Calculated properties

- ordered Sn0.5Si0.5AlO3 (R3, no. 146): DFT-PBEsol electron effective mass 0.69 m_e
- Ge2O3H2 (R-3, no. 148), shear strain of +0.75% between the [11-20] and [1-100] directions: rev-vdW-DF2 electron effective mass 1.05 m_e
- La3Y3TaNbO14 (P1, no. 1): DFT-PBE (remark: doubtful) electron effective mass 1.71 m_e
- CsNbO3 (P4mm, no. 99): DFT-PBE (remark: doubtful) electron effective mass 0.50 m_e
- MnSiO3 (R3c, no. 161), at 2.5 GPa: DFT-r2SCAN electron effective mass 2.87 m_e
- GeSi2N4 (R3m), +2.4% uniaxial strain along [1-100]: AM05 electron effective mass 0.38 m_e
- Li2HgGeO4 (C222_1, no. 20): DFT-PBEsol electron effective mass 0.38 m_e
- ordered SnS1.5Se0.5, atomically thin sheet: GLLB-SC electron effective mass 0.38 m_e
- ScY3O6 (P-3m1): r2SCAN+rVV10 (remark: doubtful) electron effective mass 0.50 m_e
- ZnIn2Te4 (I-4, no. 82), at 1.5 GPa: DFT-PBEsol (remark: doubtful) electron effective mass 0.09 m_e
- CuAg2TeS3I (Cm, no. 8): mBJ (remark: doubtful) electron effective mass 0.47 m_e
- Pb3Ti2SiO9 (P4/mmm, no. 123), at 5 GPa: DFT-PBEsol electron effective mass 0.61 m_e